First-principles data

When Ba1 Ge2 Mn2 in I4/mmm (-2% biaxial strain in the (001) plane) is calculated with PBEsol+DMFT, the maximum PM-phase persistent d-shell moment is 2.411 Bohr magnetons and the largest instantaneous d-shell magnetic moment is 2.920 Bohr magnetons.

When ordered TiMnNiGa0.5Al0.5 in P-4m2 is calculated with PBEsol+DMFT, the maximum PM-phase persistent d-shell moment is 0.465 Bohr magnetons, the largest instantaneous d-shell magnetic moment is 1.849 Bohr magnetons and the ratio of the quasiparticle effective mass to the band mass is 1.379.

When AgRu in P4/mmm is calculated with PBEsol+DMFT, the maximum PM-phase persistent d-shell moment is 0.441 Bohr magnetons, the largest instantaneous d-shell magnetic moment is 1.641 Bohr magnetons and the ratio of the quasiparticle effective mass to the band mass is 1.439.

When Fe1 Ga1 Ir2 Pd1 Ti2 Zn1 in I2_12_12_1 (-1.2% uniaxial strain along [100]) is calculated with PBEsol+DMFT, the maximum PM-phase persistent d-shell moment is 0.440 Bohr magnetons, the largest instantaneous d-shell magnetic moment is 1.759 Bohr magnetons and the ratio of the quasiparticle effective mass to the band mass is 1.452.

When Mo2 S8 Ta1 V1 in P3m1 is calculated with PBEsol+DMFT, the maximum PM-phase persistent d-shell moment is 0.525 Bohr magnetons, the largest instantaneous d-shell magnetic moment is 1.823 Bohr magnetons and the ratio of the quasiparticle effective mass to the band mass is 1.301.

When trimanganese silicide in Pm-3n is calculated with PBEsol+DMFT, the maximum PM-phase persistent d-shell moment is 1.081 Bohr magnetons, the largest instantaneous d-shell magnetic moment is 2.239 Bohr magnetons and the ratio of the quasiparticle effective mass to the band mass is 2.347.

We ran PBEsol+DMFT on Al2 Ni1 Ru4 W1 in R-3m (+1.2% biaxial strain in the (10-10) plane) and found that its maximum PM-phase persistent d-shell moment is 0.243 Bohr magnetons, its largest instantaneous d-shell magnetic moment is 1.473 Bohr magnetons and its ratio of the quasiparticle effective mass to the band mass is 1.363.

When PtCo2Ge4 in R-3m is calculated with PBEsol+DMFT, the maximum PM-phase persistent d-shell moment is 0.102 Bohr magnetons, the largest instantaneous d-shell magnetic moment is 1.346 Bohr magnetons and the ratio of the quasiparticle effective mass to the band mass is 1.209.

When NiCo2Cu2Al in Imm2 is calculated with PBEsol+DMFT, the maximum PM-phase persistent d-shell moment is 0.985 Bohr magnetons, the largest instantaneous d-shell magnetic moment is 1.614 Bohr magnetons and the ratio of the quasiparticle effective mass to the band mass is 2.548.

We ran PBEsol+DMFT on Co1 Ge1 Rh1 Sc1 in F-43m (at 15 GPa) and found that its maximum PM-phase persistent d-shell moment is 0.577 Bohr magnetons, its largest instantaneous d-shell magnetic moment is 1.451 Bohr magnetons and its ratio of the quasiparticle effective mass to the band mass is 1.817.

We ran PBEsol+DMFT on Co2 Fe1 Sn1 in P4/mmm and found that its maximum PM-phase persistent d-shell moment is 2.541 Bohr magnetons and its largest instantaneous d-shell magnetic moment is 2.735 Bohr magnetons.

We ran PBEsol+DMFT on Ga1 Rh2 V1 in I4/mmm and found that its maximum PM-phase persistent d-shell moment is 0.595 Bohr magnetons, its largest instantaneous d-shell magnetic moment is 1.879 Bohr magnetons and its ratio of the quasiparticle effective mass to the band mass is 1.443.

When Hf3 N7 V4 in C2/m is calculated with PBEsol+DMFT, the maximum PM-phase persistent d-shell moment is 0.302 Bohr magnetons, the largest instantaneous d-shell magnetic moment is 1.747 Bohr magnetons and the ratio of the quasiparticle effective mass to the band mass is 1.446.

When Ir1 Mn3 Rh1 S8 in Cm (at 4 GPa) is calculated with PBEsol+DMFT, the maximum PM-phase persistent d-shell moment is 4.130 Bohr magnetons and the largest instantaneous d-shell magnetic moment is 4.217 Bohr magnetons.

We ran PBEsol+DMFT on B2 cobalt monoaluminide and found that its maximum PM-phase persistent d-shell moment is 0.146 Bohr magnetons, its largest instantaneous d-shell magnetic moment is 1.315 Bohr magnetons and its ratio of the quasiparticle effective mass to the band mass is 1.388.

When InMn2Rh3 in P4/mmm is calculated with PBEsol+DMFT, the maximum PM-phase persistent d-shell moment is 3.923 Bohr magnetons and the largest instantaneous d-shell magnetic moment is 4.034 Bohr magnetons.